Relaxed structures from a DFT study of these cases:
- an N vacancy with added H near the interface of Al2O3 on GaN(0001)
- an N vacancy near the interface of Al2O3 on GaN(0001)

They can include metastable forms and reference structures, such as a clean host or a free molecule. Learned potentials proposed many of the starting structures, and made any amorphous part.

A periodic cell (Al52Ga75H5N74O79, charge +2), relaxed in HSE06:
285
Lattice="11.4785 0 0 -0.4415 11.47 0 -0.3313 -0.3754 23.6772" pbc="T T T"
N 7.86 5.514 0.049
N 8.74 2.473 0.128
N 2.528 4.017 0.073
N 10.952 4.802 0.149
N 0.797 10.101 0.06
N 6.538 0.184 0.244
N 0.335 1.704 0.207
N 4.75 6.278 0.191
N 6.961 8.571 0.159
N 3.899 9.369 0.202
N 1.68 7.074 0.272
N 10.039 7.851 0.309
N 9.157 10.917 0.284
Ga 5.161 1.496 0.679
Ga 2.157 2.21 0.706
Ga 7.353 3.756 0.687
Ga 10.474 3.023 0.79
Ga 4.311 4.478 0.757
Ga 1.228 5.253 0.813
Ga 9.571 6.022 0.819
Ga 6.558 6.767 0.785
Ga 3.477 7.581 0.838
Ga 5.664 9.841 0.834
Ga 2.547 10.64 0.756
Ga 10.966 11.354 0.813
Ga 8.297 0.746 0.863
Ga 0.339 8.368 0.85
Ga 8.681 9.11 0.89
N 5.183 1.457 2.671
N 2.109 2.216 2.679
N 10.497 2.986 2.739
N 7.392 3.743 2.688
N 4.304 4.499 2.721
N 6.53 6.799 2.747
N 2.54 10.636 2.721
N 8.285 0.707 2.789
N 1.225 5.272 2.757
N 9.607 6.028 2.768
N 3.435 7.571 2.774
N 0.349 8.34 2.786
N 8.719 9.106 2.815
N 5.646 9.867 2.771
N 10.95 11.389 2.755
Ga 3.429 0.953 3.344
Ga 5.637 3.228 3.339
Ga 6.504 0.198 3.368
Ga 0.351 1.713 3.366
Ga 8.722 2.498 3.381
Ga 2.547 3.986 3.366
Ga 10.937 4.763 3.395
Ga 7.838 5.511 3.375
Ga 4.763 6.28 3.364
Ga 1.669 7.052 3.4
Ga 10.05 7.815 3.396
Ga 6.953 8.58 3.41
Ga 3.87 9.368 3.373
Ga 0.792 10.124 3.403
Ga 9.173 10.897 3.404
N 6.513 0.191 5.321
N 3.418 0.952 5.309
N 0.341 1.707 5.331
N 8.734 2.48 5.345
N 5.636 3.236 5.307
N 2.534 3.991 5.332
N 7.847 5.524 5.335
N 4.757 6.291 5.326
N 3.869 9.362 5.329
N 10.936 4.758 5.354
N 1.66 7.047 5.357
N 10.052 7.81 5.355
N 6.961 8.593 5.359
N 0.778 10.113 5.353
N 9.173 10.886 5.356
Ga 5.185 1.457 5.942
Ga 4.305 4.503 5.937
Ga 3.435 7.573 5.936
Ga 2.546 10.639 5.948
Ga 11.378 -0.074 5.976
Ga 8.279 0.69 5.963
Ga 2.097 2.213 5.979
Ga 10.501 2.976 5.988
Ga 7.397 3.745 5.961
Ga 1.215 5.261 5.982
Ga 9.609 6.026 5.984
Ga 6.527 6.801 5.956
Ga 0.333 8.326 5.968
Ga 8.737 9.095 5.976
Ga 5.636 9.881 5.956
N -0.094 -0.094 7.938
N 8.282 0.675 7.925
N 5.175 1.456 7.895
N 7.397 3.745 7.921
N 4.29 4.512 7.895
N 6.532 6.816 7.911
N 3.425 7.576 7.906
N 0.338 8.309 7.943
N 8.755 9.084 7.939
N 5.635 9.892 7.912
N 2.54 10.636 7.899
N 2.083 2.216 7.959
N 10.511 2.969 7.963
N 1.203 5.269 7.971
N 9.611 6.017 7.955
Ga 3.425 0.939 8.543
Ga 8.726 2.458 8.538
Ga 5.617 3.235 8.506
Ga 4.763 6.296 8.483
Ga 1.675 7.051 8.482
Ga 6.965 8.619 8.522
Ga 3.869 9.373 8.507
Ga 0.794 10.097 8.534
Ga 6.504 0.212 8.562
Ga 0.326 1.667 8.604
Ga 2.541 4.004 8.573
Ga 10.918 4.753 8.632
Ga 7.835 5.53 8.56
Ga 10.055 7.791 8.583
Ga 9.174 10.878 8.563
N 5.599 3.25 10.448
N 4.752 6.314 10.419
N 6.468 0.267 10.531
N 3.399 0.926 10.507
N 8.722 2.456 10.481
N 7.799 5.537 10.535
O 1.713 7.087 10.505
N 6.966 8.664 10.467
N 3.856 9.376 10.452
N 0.828 10.024 10.486
N 9.186 10.869 10.52
N 0.313 1.602 10.623
N 2.545 4.015 10.552
N 10.896 4.738 10.632
N 10.087 7.754 10.573
Ga 7.369 3.716 11.035
Ga 2.099 2.199 11.092
Ga 10.452 2.91 11.146
Ga 4.348 4.551 11.072
Ga 6.493 6.868 11.075
Ga 3.54 7.619 11.078
Ga 8.742 9.103 11.107
Ga 5.621 9.942 11.086
Ga 2.548 10.614 11.133
Ga 8.269 0.679 11.183
Ga 5.111 1.528 11.177
Ga 0.329 8.314 11.177
Ga -0.533 11.211 11.217
Ga 9.524 6.008 11.281
Ga 1.195 5.145 11.387
H 8.331 0.626 12.729
O 7.266 3.32 12.852
O 4.789 4.779 12.915
O 6.498 7.373 12.853
O 3.822 7.541 12.894
O 8.964 8.948 12.947
O 5.256 10.05 12.891
O -0.239 10.332 12.929
O 4.63 1.991 12.991
O 1.881 2.333 12.951
O 2.502 10.724 13.016
O 10.35 2.825 13.101
O 9.032 6.168 13.13
O 0.568 7.732 13.102
H 1.086 8.389 13.604
Al 0.982 6.007 13.714
Al 8.05 7.635 13.691
Al 5.602 3.327 13.761
Al 5.253 8.45 13.824
Al 0.41 2.414 13.928
Al 8.652 2.909 13.91
Al 4.083 6.084 13.875
Al 4.056 10.938 14.003
Al 10.33 9.255 14.162
Al 1.073 10.971 14.151
Al 3.076 2.253 14.318
O 0.171 0.758 14.497
O 2.474 6.006 14.683
O 8.614 1.376 14.849
O -0.232 5.354 14.799
Al 9.42 5.784 14.886
O 6.91 8.639 14.856
O 5.482 0.556 15.023
O 4.165 3.522 15.01
O 4.253 9.473 15.002
O 3.04 0.577 15.088
O 8.979 4.086 15.124
O 5.022 6.889 15.092
O 9.603 7.714 15.083
O 6.695 3.012 15.207
O 0.606 9.541 15.176
O 1.462 2.823 15.316
O 9.36 10.331 15.27
Al 10.107 0.571 15.354
Al 6.977 1.211 15.626
O 7.526 6.005 15.631
Al 7.877 9.661 15.956
Al 6.461 7.339 16.141
Al 7.478 4.283 16.256
Al 2.525 6.527 16.4
O 7.149 11.097 16.548
Al 4.505 0.855 16.561
Al -0.068 5.292 16.586
O 10.6 1.621 16.693
Al 4.328 3.945 16.732
O 2.667 8.239 16.739
Al 4.1 9.212 16.697
O 0.806 6.789 16.782
Al 0.928 8.826 16.838
Al 0.835 2.262 16.875
O 9.774 5.88 16.902
Al 9.542 7.643 17.07
O 7.91 8.303 17.087
O 6.144 1.49 17.24
O 3.777 2.357 17.314
O 5.921 4.527 17.348
O 3.191 5.215 17.366
O 5.328 8.082 17.373
O 10.698 8.932 17.412
O 0.265 3.831 17.505
O 4.013 10.786 17.508
O 8.566 3.847 17.706
Al 9.589 2.461 17.92
Al 7.132 0.381 18.085
O 1.576 1.442 18.234
O 1.511 9.78 18.419
O 8.596 1.15 18.584
Al 9.066 5.363 18.7
O 9.654 7.19 18.969
Al 3.33 2.325 19.058
Al 5.067 7.695 19.087
Al 10.32 9.401 19.088
Al 1.589 -0.065 19.203
Al 5.89 4.65 19.189
O 5.946 10.824 19.291
O -0.599 11.097 19.265
O 10.598 2.271 19.374
Al 0.33 3.572 19.436
O 2.167 3.706 19.41
Al 2.918 5.358 19.385
O 4.638 6.019 19.38
O 1.631 6.653 19.433
O 3.734 8.827 19.427
O 8.719 10.153 19.375
Al 4.134 10.65 19.422
O 10.687 4.992 19.463
O 3.425 0.573 19.62
Al 9.898 0.561 19.665
O 4.837 3.273 19.675
O 7.538 5.188 19.687
Al 1.919 8.453 19.653
Al -0.246 6.699 19.839
O 6.494 8.122 19.95
Al 7.153 9.695 19.88
O 0.074 8.516 20.071
O 1.596 -0.307 21.126
O 6.749 2.111 21.337
O 0.524 3.666 21.321
O 3.049 5.174 21.311
O 9.337 0.68 21.38
O 3.987 10.61 21.354
O 3.399 2.291 21.517
O 5.805 4.796 21.532
O 2.021 8.638 21.471
Al 5.258 2.96 21.57
O 8.966 3.879 21.595
O 10.761 6.345 21.573
O 7.271 9.77 21.644
Al 3.167 0.452 21.692
Al 7.6 5.148 21.661
O 8.016 6.936 21.727
O 4.826 7.648 21.742
O 10.043 9.292 21.771
Al 0.475 9.596 21.8
Al 8.348 2.166 21.929
Al 2.242 3.668 21.857
Al 6.63 8.089 21.904
Al 10.597 4.552 21.956
Al 4.481 5.908 22.015
Al 3.646 8.993 22.028
Al 8.783 10.516 22.14
Al 9.614 7.556 22.166
H 6.244 -0.226 22.903
H -0.024 1.311 22.866
H 1.35 6.727 22.931
N 5.26 2.878 23.65
N 3.091 0.525 23.656

A periodic cell (Al52Ga75H5N74O79, charge +1, net moment 1 μB), relaxed in HSE06:
285
Lattice="11.4785 0 0 -0.4415 11.47 0 -0.3313 -0.3754 23.6772" pbc="T T T"
N 7.855 5.493 0.041
N 0.791 10.082 0.042
N 8.734 2.45 0.115
N 2.522 4 0.074
N 10.949 4.779 0.123
N 6.534 0.165 0.238
N 0.331 1.68 0.192
N 4.744 6.262 0.169
N 6.957 8.551 0.154
N 3.9 9.359 0.187
N 1.678 7.057 0.258
N 10.04 7.829 0.294
N 9.152 10.885 0.284
Ga 5.156 1.478 0.669
Ga 2.153 2.188 0.692
Ga 7.349 3.734 0.67
Ga 4.308 4.464 0.742
Ga 2.542 10.621 0.74
Ga 10.47 3 0.763
Ga 1.22 5.236 0.795
Ga 9.57 5.999 0.794
Ga 6.551 6.746 0.769
Ga 3.476 7.568 0.816
Ga 0.337 8.351 0.833
Ga 5.662 9.822 0.828
Ga 10.961 11.33 0.797
Ga 8.294 0.724 0.85
Ga 8.679 9.08 0.882
N 5.179 1.434 2.664
N 2.106 2.188 2.665
N 10.493 2.959 2.716
N 7.389 3.722 2.674
N 4.304 4.483 2.707
N 1.22 5.251 2.743
N 9.601 6.009 2.748
N 6.522 6.781 2.733
N 2.535 10.612 2.709
N 10.947 11.363 2.742
N 8.281 0.681 2.779
N 3.43 7.554 2.757
N 0.346 8.322 2.771
N 8.715 9.083 2.808
N 5.641 9.845 2.767
Ga 3.427 0.926 3.334
Ga 0.347 1.687 3.348
Ga 5.634 3.207 3.325
Ga 2.547 3.96 3.337
Ga 4.757 6.264 3.35
Ga 6.5 0.176 3.363
Ga 8.716 2.474 3.361
Ga 10.925 4.737 3.364
Ga 7.83 5.491 3.355
Ga 1.665 7.034 3.381
Ga 10.048 7.795 3.38
Ga 6.95 8.559 3.405
Ga 3.863 9.348 3.369
Ga 0.79 10.104 3.396
Ga 9.172 10.874 3.395
N 6.507 0.167 5.318
N 3.419 0.918 5.299
N 0.339 1.676 5.31
N 8.724 2.454 5.321
N 5.634 3.213 5.291
N 2.542 3.956 5.298
N 10.913 4.728 5.319
N 7.834 5.508 5.314
N 4.749 6.28 5.313
N 1.653 7.021 5.343
N 10.052 7.795 5.339
N 3.858 9.339 5.33
N 0.778 10.09 5.348
N 9.176 10.865 5.349
N 6.959 8.574 5.354
Ga 5.179 1.437 5.94
Ga 7.397 3.726 5.943
Ga 4.309 4.488 5.914
Ga 1.205 5.213 5.911
Ga 3.424 7.551 5.936
Ga 8.278 0.666 5.954
Ga 2.097 2.179 5.956
Ga 10.493 2.939 5.958
Ga 9.596 6.013 5.953
Ga 6.518 6.784 5.952
Ga 0.331 8.308 5.963
Ga 8.738 9.078 5.976
Ga 5.628 9.857 5.956
Ga 2.539 10.616 5.968
Ga 10.94 11.371 5.985
N -0.078 -0.12 7.948
N 8.283 0.65 7.911
N 5.167 1.444 7.892
N 2.088 2.175 7.923
N 10.499 2.919 7.922
N 7.404 3.733 7.899
N 4.303 4.51 7.866
N 1.18 5.169 7.88
N 9.592 6.017 7.913
N 6.517 6.806 7.907
N 3.392 7.553 7.921
N 0.345 8.285 7.948
N 8.764 9.071 7.936
N 5.62 9.866 7.91
N 2.527 10.614 7.924
Ga 1.631 6.947 8.413
Ga 6.501 0.194 8.547
Ga 8.719 2.435 8.527
Ga 5.625 3.23 8.495
Ga 2.569 3.948 8.506
Ga 10.863 4.713 8.537
Ga 4.747 6.293 8.501
Ga 6.971 8.607 8.517
Ga 3.853 9.355 8.536
Ga 3.418 0.921 8.572
Ga 0.339 1.653 8.611
Ga 7.827 5.522 8.553
Ga 10.066 7.772 8.596
Ga 0.791 10.066 8.602
Ga 9.187 10.867 8.572
N 5.617 3.28 10.422
N 4.73 6.357 10.438
N 6.485 0.271 10.498
N 3.393 0.946 10.531
N 8.725 2.456 10.464
N 2.593 3.991 10.472
N 10.821 4.724 10.514
N 7.802 5.547 10.521
N 6.993 8.67 10.455
N 3.871 9.425 10.479
N 9.219 10.885 10.525
N 0.34 1.642 10.616
N 10.121 7.751 10.567
N 0.814 10.035 10.575
Ga 1.161 5.176 10.895
Ga 7.383 3.724 11.044
Ga 10.452 2.913 11.138
Ga 4.361 4.571 11.079
Ga 6.512 6.878 11.09
Ga 8.771 9.117 11.106
Ga 5.661 9.956 11.072
Ga 8.277 0.681 11.166
Ga 5.142 1.544 11.162
Ga 2.114 2.226 11.192
H 1.893 7.512 11.214
Ga 3.598 7.705 11.196
Ga 2.547 10.648 11.216
Ga -0.078 -0.173 11.296
Ga 9.527 6.018 11.285
Ga 0.267 8.392 11.406
H 8.331 0.63 12.704
O 1.074 5.108 12.747
O 6.618 7.398 12.849
O 4.78 1.964 12.93
O 7.316 3.371 12.863
O 4.785 4.793 12.912
O 9.099 8.968 12.928
O 5.352 10.008 12.884
O 1.846 2.521 13.016
O 3.959 7.541 12.958
O 10.395 3.026 13.063
O 9.06 6.14 13.142
O -0.222 10.684 13.077
O 2.57 10.83 13.098
O 0.227 7.877 13.219
Al 5.608 3.312 13.745
Al 8.175 7.677 13.686
Al 0.511 3.636 13.765
Al 8.721 2.915 13.883
Al 4.084 6.072 13.945
Al 0.863 6.387 13.942
Al 5.355 8.408 13.852
Al 4.179 10.898 13.95
Al 10.566 9.223 14.129
Al 1.142 11.142 14.324
Al 2.848 2.419 14.507
O 8.655 1.34 14.74
O 2.461 6.186 14.732
O -0.257 5.223 14.801
Al 9.358 5.742 14.932
O 6.992 8.631 14.867
O 5.531 0.501 15.003
O 4.131 3.606 14.994
O 4.298 9.442 14.996
O 5.116 6.861 15.101
O 9.647 7.642 15.107
O 0.418 0.796 15.156
O 3.042 0.761 15.203
O 6.666 2.99 15.216
O 8.979 4.03 15.173
O 0.703 9.634 15.247
O 9.447 10.273 15.228
O 1.362 3.158 15.326
Al 10.149 0.532 15.369
Al 7.027 1.185 15.588
O 7.553 5.959 15.674
Al 7.977 9.652 15.959
Al 6.528 7.332 16.158
Al 7.468 4.233 16.288
Al 4.503 0.857 16.5
Al 2.46 6.511 16.482
Al 0.642 2.002 16.625
Al -0.112 5.091 16.618
O 7.255 11.105 16.551
Al 4.349 3.968 16.729
Al 4.095 9.178 16.683
O 10.339 1.496 16.819
O 0.765 6.566 16.801
O 2.617 8.23 16.826
O 9.769 5.824 16.936
Al 0.978 9.053 16.889
Al 9.621 7.604 17.044
O 7.979 8.284 17.093
O 6.156 1.45 17.198
O 3.817 2.375 17.283
O 5.926 4.525 17.369
O 3.224 5.22 17.402
O 5.347 8.074 17.37
O 10.762 8.901 17.439
O 0.059 3.594 17.501
O 3.984 10.774 17.466
O 8.517 3.832 17.763
Al 9.547 2.459 18.027
Al 7.141 0.369 18.074
O 1.512 1.396 18.106
O 1.543 9.84 18.467
O 8.499 1.18 18.745
Al 9.07 5.354 18.699
Al 3.307 2.326 18.976
O 9.691 7.193 18.984
Al 5.068 7.687 19.081
Al 10.285 9.335 19.114
Al 1.539 -0.021 19.192
Al 5.891 4.642 19.202
O 5.91 10.799 19.253
O -0.628 11.042 19.302
Al 0.318 3.476 19.376
O 2.144 3.68 19.36
O 10.711 4.958 19.448
Al 2.924 5.328 19.374
O 4.643 6.016 19.413
O 1.657 6.646 19.435
O 3.738 8.82 19.423
O 8.689 10.124 19.372
Al 4.091 10.659 19.369
O 10.561 2.211 19.484
O 3.387 0.604 19.598
Al 9.863 0.514 19.686
O 4.811 3.274 19.671
O 7.538 5.199 19.705
Al 1.932 8.449 19.653
Al -0.21 6.666 19.822
Al 7.116 9.694 19.876
O 6.493 8.106 19.95
O 0.098 8.5 20.079
O 1.579 -0.289 21.132
O 6.73 2.095 21.347
O 0.534 3.626 21.306
O 3.04 5.144 21.3
O 3.969 10.621 21.324
O 9.32 0.635 21.414
O 3.403 2.284 21.548
O 5.801 4.776 21.529
O 2.029 8.644 21.469
Al 5.237 2.943 21.556
O 8.959 3.855 21.587
O 10.771 6.316 21.557
O 7.241 9.76 21.644
Al 3.156 0.454 21.675
Al 7.599 5.129 21.65
O 8.015 6.92 21.73
O 4.823 7.642 21.742
O 10.028 9.263 21.751
Al 0.472 9.592 21.771
Al 8.339 2.135 21.907
Al 2.234 3.644 21.856
Al 10.604 4.515 21.915
Al 6.627 8.07 21.893
Al 4.474 5.896 21.984
Al 3.654 9.002 22.008
Al 9.622 7.526 22.146
Al 8.765 10.479 22.141
H 6.24 -0.244 22.896
H -0.024 1.281 22.85
H 1.344 6.71 22.917
N 3.088 0.506 23.651
N 5.256 2.86 23.652

A periodic cell (Al52Ga75H5N74O79), relaxed in HSE06:
285
Lattice="11.4785 0 0 -0.4415 11.47 0 -0.3313 -0.3754 23.6772" pbc="T T T"
N 7.854 5.49 0.037
N 0.79 10.08 0.038
N 8.732 2.446 0.112
N 2.521 3.996 0.071
N 10.948 4.775 0.114
N 6.531 0.161 0.237
N 0.33 1.675 0.189
N 4.743 6.259 0.163
N 6.956 8.548 0.152
N 3.898 9.356 0.184
N 1.677 7.054 0.251
N 10.039 7.826 0.29
N 9.15 10.881 0.282
Ga 5.153 1.475 0.671
Ga 2.151 2.184 0.693
Ga 7.348 3.731 0.671
Ga 4.307 4.462 0.744
Ga 2.54 10.617 0.744
Ga 10.469 2.998 0.762
Ga 1.217 5.232 0.793
Ga 9.569 5.995 0.794
Ga 6.548 6.742 0.77
Ga 3.474 7.564 0.814
Ga 0.336 8.348 0.832
Ga 5.659 9.817 0.832
Ga 10.96 11.326 0.8
Ga 8.292 0.719 0.852
Ga 8.678 9.075 0.884
N 5.176 1.431 2.661
N 2.103 2.183 2.661
N 10.49 2.954 2.71
N 7.385 3.718 2.671
N 4.301 4.481 2.704
N 1.216 5.247 2.733
N 9.597 6.006 2.743
N 6.517 6.777 2.731
N 3.426 7.55 2.75
N 2.532 10.605 2.709
N 10.945 11.356 2.741
N 8.277 0.675 2.777
N 0.343 8.317 2.764
N 8.712 9.077 2.807
N 5.636 9.839 2.768
Ga 3.423 0.92 3.337
Ga 0.344 1.682 3.349
Ga 5.629 3.205 3.328
Ga 2.543 3.958 3.341
Ga 6.495 0.171 3.367
Ga 8.713 2.47 3.363
Ga 10.923 4.734 3.367
Ga 7.827 5.489 3.358
Ga 4.749 6.263 3.36
Ga 1.662 7.029 3.384
Ga 10.05 7.79 3.389
Ga 6.947 8.554 3.41
Ga 3.857 9.337 3.38
Ga 0.787 10.094 3.406
Ga 9.169 10.868 3.399
N 6.501 0.161 5.317
N 3.414 0.912 5.296
N 0.335 1.669 5.305
N 8.718 2.449 5.317
N 5.628 3.209 5.29
N 2.537 3.952 5.291
N 10.907 4.723 5.311
N 7.826 5.505 5.312
N 4.736 6.279 5.317
N 1.647 7.013 5.326
N 10.054 7.79 5.34
N 3.85 9.325 5.335
N 9.171 10.859 5.347
N 6.956 8.568 5.355
N 0.774 10.076 5.351
Ga 5.172 1.433 5.944
Ga 7.391 3.723 5.946
Ga 4.299 4.486 5.92
Ga 1.201 5.218 5.931
Ga 8.273 0.66 5.956
Ga 2.092 2.178 5.957
Ga 10.49 2.937 5.958
Ga 9.592 6.008 5.957
Ga 6.505 6.778 5.96
Ga 3.394 7.538 5.978
Ga 0.341 8.284 6
Ga 8.737 9.069 5.981
Ga 5.619 9.847 5.962
Ga 2.534 10.608 5.975
Ga 10.939 11.362 5.987
N -0.083 -0.127 7.943
N 8.276 0.645 7.909
N 5.161 1.442 7.892
N 2.084 2.166 7.916
N 10.489 2.908 7.914
N 7.397 3.73 7.897
N 4.296 4.508 7.867
N 1.171 5.16 7.855
N 9.583 6.012 7.91
N 6.504 6.8 7.912
N 3.356 7.539 7.941
N 8.759 9.065 7.937
N 5.614 9.859 7.911
N 2.524 10.61 7.925
N 0.353 8.261 7.959
Ga 6.494 0.189 8.545
Ga 8.714 2.432 8.527
Ga 5.615 3.232 8.497
Ga 2.55 3.951 8.505
Ga 10.869 4.707 8.531
Ga 4.722 6.3 8.512
Ga 6.967 8.6 8.519
Ga 3.84 9.334 8.538
Ga 3.41 0.916 8.576
Ga 0.336 1.647 8.607
Ga 7.821 5.521 8.555
Ga 10.074 7.767 8.598
Ga 0.785 10.045 8.597
Ga 9.184 10.861 8.571
Ga 1.601 6.898 8.662
N 5.612 3.286 10.423
N 6.486 0.275 10.494
N 3.385 0.954 10.534
N 8.723 2.457 10.462
N 2.575 4 10.464
N 10.828 4.723 10.499
N 7.797 5.549 10.521
N 4.715 6.37 10.453
N 6.995 8.668 10.456
N 3.879 9.438 10.479
N 9.216 10.885 10.522
N 0.337 1.641 10.609
N 10.12 7.755 10.571
N 0.81 10.041 10.566
Ga 1.19 5.351 10.785
Ga 7.38 3.726 11.04
Ga 10.463 2.936 11.114
Ga 4.334 4.573 11.069
Ga 6.505 6.877 11.095
Ga 8.779 9.113 11.103
Ga 5.666 9.958 11.061
Ga 8.28 0.686 11.159
Ga 5.137 1.547 11.153
Ga 2.104 2.26 11.175
Ga 3.584 7.727 11.223
Ga 2.541 10.652 11.21
Ga -0.074 -0.172 11.283
Ga 9.541 6.007 11.267
Ga 0.315 8.359 11.378
H 1.974 7.818 11.61
H 8.33 0.637 12.699
O 1.067 5.152 12.688
O 4.807 1.95 12.929
O 7.324 3.376 12.865
O 4.789 4.785 12.909
O 6.647 7.393 12.856
O 9.094 8.991 12.933
O 5.385 10.006 12.881
O 1.852 2.548 13.014
O 10.402 3.037 13.05
O 4.031 7.535 12.972
O 9.07 6.139 13.136
O -0.216 10.714 13.079
O 2.586 10.842 13.104
O 0.181 7.897 13.237
Al 5.614 3.312 13.733
Al 0.519 3.68 13.718
Al 8.201 7.678 13.681
Al 5.389 8.404 13.85
Al 8.741 2.917 13.865
Al 4.101 6.068 13.947
Al 0.864 6.406 13.9
Al 4.206 10.886 13.929
Al 10.577 9.243 14.101
Al 1.151 11.166 14.318
Al 2.826 2.448 14.517
O 8.655 1.346 14.738
O 2.461 6.2 14.712
O -0.253 5.241 14.776
Al 9.364 5.738 14.918
O 7 8.623 14.876
O 5.523 0.495 15.004
O 4.124 3.618 14.994
O 4.318 9.437 14.989
O 0.417 0.815 15.15
O 5.122 6.836 15.129
O 9.632 7.636 15.111
O 3.021 0.798 15.221
O 6.654 2.992 15.221
O 8.985 4.025 15.168
O 0.719 9.663 15.249
O 9.458 10.274 15.23
O 1.338 3.195 15.321
Al 10.15 0.535 15.358
Al 7.022 1.187 15.579
O 7.564 5.951 15.692
Al 7.988 9.647 15.958
Al 6.536 7.325 16.163
Al 7.474 4.227 16.285
Al 4.492 0.861 16.49
Al 2.464 6.508 16.465
O 7.257 11.1 16.543
Al 0.637 2.003 16.613
Al -0.097 5.068 16.588
Al 4.36 3.974 16.725
Al 4.1 9.175 16.672
O 10.337 1.48 16.821
O 0.782 6.528 16.822
O 2.617 8.231 16.819
O 9.787 5.812 16.935
Al 0.989 9.077 16.883
Al 9.63 7.592 17.028
O 7.991 8.285 17.102
O 6.153 1.443 17.195
O 3.824 2.384 17.286
O 5.934 4.521 17.377
O 3.236 5.227 17.399
O 5.354 8.081 17.374
O 10.777 8.887 17.433
O 0.04 3.581 17.503
O 3.977 10.772 17.459
O 8.52 3.824 17.762
Al 9.555 2.454 18.023
Al 7.142 0.363 18.064
O 1.508 1.399 18.101
O 1.549 9.846 18.469
O 8.499 1.174 18.743
Al 9.079 5.348 18.689
Al 3.312 2.33 18.975
O 9.698 7.188 18.981
Al 5.068 7.686 19.078
Al 10.285 9.324 19.104
Al 1.536 -0.017 19.188
Al 5.897 4.641 19.204
O 5.909 10.793 19.245
O -0.629 11.034 19.294
Al 0.319 3.468 19.372
O 2.144 3.682 19.351
Al 2.926 5.328 19.364
O 4.647 6.015 19.416
O 1.661 6.646 19.444
O 3.737 8.818 19.422
O 8.691 10.117 19.369
Al 4.088 10.657 19.358
O 10.562 2.202 19.488
O 10.71 4.948 19.462
O 3.387 0.606 19.593
Al 9.862 0.506 19.681
O 4.814 3.274 19.675
O 7.545 5.197 19.703
Al 1.931 8.449 19.651
Al -0.205 6.661 19.817
Al 7.116 9.69 19.871
O 6.493 8.102 19.951
O 0.099 8.499 20.076
O 1.576 -0.287 21.128
O 6.73 2.091 21.345
O 0.538 3.618 21.304
O 3.043 5.138 21.296
O 3.968 10.621 21.318
O 9.319 0.629 21.41
O 3.402 2.281 21.544
O 5.804 4.775 21.525
O 2.029 8.648 21.466
Al 5.238 2.941 21.558
O 8.958 3.85 21.585
Al 7.602 5.127 21.649
O 10.774 6.316 21.555
O 7.24 9.758 21.64
Al 3.155 0.452 21.675
O 8.016 6.919 21.728
O 4.822 7.642 21.74
O 10.027 9.261 21.748
Al 0.471 9.592 21.768
Al 8.339 2.131 21.906
Al 2.235 3.642 21.857
Al 10.605 4.512 21.904
Al 6.627 8.068 21.893
Al 4.475 5.894 21.98
Al 3.654 9.002 22.006
Al 9.623 7.524 22.144
Al 8.764 10.475 22.141
H -0.025 1.275 22.847
H 6.237 -0.249 22.896
H 1.341 6.707 22.91
N 3.087 0.502 23.648
N 5.254 2.858 23.648
